First-principles data

At the r2SCAN+rVV10 level, RhTl in P4/mmm shows a net magnetic moment of 0.0 μB per atom.
At the r2SCAN level, Rb18Ti4O17 in P-1 shows a volume of 23 Å³ per atom.
According to r2SCAN, cubic TaO in Pm-3m, #221 (species: Ag O2) has an energy given off on taking up solid Ag of 0 eV per Ag atom, a mass that the first step takes up as Ag of 0.0 %, an energy given off on taking up O2 of 8.74 eV per molecule and a mass that the first step takes up as O2 of 2.0 %.
At the the study of a defect (r2SCAN, against HSE06's band edges) level, interstitial F in Al2TeO6 in P42/mnm shows a defect's formation energy in mid-gap, under the growth that favours it of 5.70 eV.